At the r²SCAN+rVV10 level, LaAuSnS (space group R-3m) shows a plasma frequency of 3.42 eV, a rms Fermi velocity of 7.15 ×10⁵ m/s, a resistivity times mean free path of 31.6 ×10⁻¹⁶ Ω m², a lowest plasma frequency of 0.74 eV, a highest plasma frequency of 4.16 eV and a resistivity times mean free path along best axis of 21.4 ×10⁻¹⁶ Ω m².

According to r²SCAN+U, Ca₃CmTi₄O₁₂ (space group Pm) has a states at the Fermi level of 0.15 per eV per atom.

At the r²SCAN+rVV10 level, La₄Sb₂PTe (space group P2/m) shows a field gradient Vzz (P) of -0.45 ×10²¹ V/m², a field gradient's asymmetry (P) of 0.46, a field gradient Vzz (Te) of -2.64 ×10²¹ V/m² and a field gradient's asymmetry (Te) of 0.10.

According to r2SCAN, Sm(SeO₃)Cl (space group Pnma) has a bulk modulus of 39 GPa.

According to r²SCAN+SOC, Rb₂LiPO₄ (space group Cmc2₁) has a r2SCAN gap with the coupling of 5.36 eV.

According to r²SCAN+rVV10, Pt₃AlO₈ (space group R-3m) has a permittivity at 633 nm (ε1) of 5.5 and a permittivity at 633 nm (ε2) of 0.68.

At the r²SCAN+U level, Li3Cu2FeO6 (space group C2/m) shows a field gradient Vzz (Cu) of -0.69 ×10²¹ V/m², a field gradient's asymmetry (Cu) of 0.56, a quadrupole coupling size (Cu) of 3.66 MHz, a highest NQR line (Cu) of 1.92 MHz, a field gradient Vzz (Fe) of 1.35 ×10²¹ V/m² and a field gradient's asymmetry (Fe) of 0.18.

At the r2SCAN level, YAg₄Al₂ (space group I4/mmm) shows an interband ε2 (0.5 eV) of 65, an interband ε2 (0.75 eV) of 46, an interband ε2 (1 eV) of 32, an interband ε2 (1.25 eV) of 26, an interband ε2 (1.5 eV) of 20 and an interband ε2 (2 eV) of 16.